First-principles data

crystal & space group & system & theory & remark & result \\
\hline
WO$_2$Cl$_2$ on Si-terminated tetragonal WSi$_2$(112) & - & - & optB88-vdW//rev-vdW-DF2 & the same calculation in rev-vdW-DF2 missed its lab check & surface binding energy of the adsorbate, E$_b$ (negative if bound) -2.98 eV; formation energy referenced to solid W and gas-phase HCl, H$_2$O and H$_2$ -4.13 eV \\
wurtzite Al$_{0.75}$Sc$_{0.25}$N doped with 8.33% Y on the cation sites & - & (0001) film, -1% biaxial strain, one Al$_{32}$Sc$_{12}$Y$_4$N$_{48}$ SQS, lowest-barrier unconstrained switching path found, 48 f.u. & r²SCAN & not checked against measurements & ferroelectric switching barrier 63.0 meV per formula unit \\
HfO$_2$ & Pca2$_1$ & Ta$_{\mathrm{i}}$ & r²SCAN & the spin is unsure; a lower state may be missing & unpaired electron count at charge +5 0.0; unpaired electron count at charge +4 1; unpaired electron count at charge +3 2; unpaired electron count at charge +2 1; unpaired electron count at charge +1 0.0; unpaired electron count at charge -1 0.0 \\
In-Ga-O in the amorphous phase (In:Ga at. ratio 3:1) & - & O atom (neighbours Ga at 2.01 Å (which has 5 O), In at 2.18 Å (6 O), In at 2.18 Å (5 O), In at 2.19 Å (6 O); 3.07 Å from the defect) at an O vacancy (charge +2; the missing O was bonded to 3 In and 1 Ga; nearest metals Ga at 1.9 Å, In at 2.3 Å, In at 2.5 Å, In at 2.5 Å and In at 3.4 Å), broadening of 1 eV, energy axis shifted so the ZnO peak matches experiment & r2SCAN with half a core hole & not checked against measurements; a learned potential made the glass; includes a lasting rearrangement of the glass & maximum cross-section σ$_{max}$ of the 1st of 2 O K-edge absorption peaks 1.30 Mb; O K-edge XAS intensity at the top of peak 2 of 2 (as a cross section) 1.04 Mb \\
adsorbed MoO((CH$_3$)$_3$CN) on Mo(111) & - & - & rev-vdW-DF2 & this method missed its lab check & formation energy referenced to solid Mo and gas-phase CH$_4$, NH$_3$, H$_2$O and H$_2$ -0.64 eV \\
GaAs & - & La hopping between interstitial positions, path: the lowest for long-range travel, charge +3 & HSE & the same calculation in r2SCAN missed its lab check & activation volume for migration (positive when the barrier increases with pressure) 4.8 Å^3; minimum ∂E$_m$/∂ε$_{biax}$ over orientations, (001) plane, tensile strain positive -53 meV/%; dE_m/dε for in-plane biaxial strain, (001) plane (ε > 0 in tension, max. over orientations) 31 meV/%; (∂E$_m$/∂ε)_min over orientations, uniaxial stress along [110], tension positive -33 meV/%; max. dE_m/dε over orientations (uniaxial stress ∥ [110], tensile ε > 0) 63 meV/% \\
elementary step acacH* → acac* + H* on the (111) surface of iridium & - & Hacac: acetylacetone (enol), acac: acetylacetonate & r2SCAN+rVV10//rev-vdW-DF2 & not checked against measurements & energy of reaction with all species adsorbed separately -0.12 eV \\
ZnGaInO$_4$ & P2/m & N$_{\mathrm{i}}$, ordered cation arrangement, net magnetization 0 μB (q = +3), 1 μB (q = +2) & DD-r2SCAN & an unsure charge correction; such barriers missed their lab check, and real ones can be far lower & E$_b$ (Marcus), electron capture, q = +3 0.25 eV; classical h⁺ capture barrier (CCD curve crossing, q$_{initial}$ = +2) 0.00 eV; nonradiative hole capture barrier in the Marcus approximation, charge state +2 before capture 0.01 eV \\
defect associate of a vacant Al site and O replacing N at the 180° (10$\bar{1}$0) domain boundary in wurtzite-type AlN & - & IDB* zigzag wall, q = -2, defect sites (0.333, 0.667, 0) and (-0.333, 0.333, 0) in the paraelectric reference cell, 93 Å² of wall per defect, wall kept planar as it moves & HSE06 on r2SCAN+rVV10 geometries & not checked against measurements & intrinsic domain-wall motion barrier (no defect) for the same wall area 3.071 eV \\
formation of the TaCl$_2$Br$_2$⁺/Br⁻ ion pair in electron collisions with free TaCl$_2$Br$_3$ molecules & - & - & B2GP-PLYP-D3(BJ)//ωB97X-D3(BJ) & not checked against measurements & E$_{th}$ (thermochemical, 0 K) 6.70 eV \\
gaseous Co(NH2)2 & - & name: diamidocobalt & CCSD(T)//ωB97X-D3(BJ) & not checked against measurements; spin-contaminated & adiabatic electron affinity 1.00 eV; vertical detachment energy of the anion 1.19 eV \\
the gas-phase ion-pair formation e⁻ + MoF(OH) → MoF⁺ + OH⁻ + e⁻ & - & - & r2SCAN-D4//ωB97X-D3(BJ) & not checked against measurements & E$_{th}$ (thermochemical, 0 K) 10.76 eV \\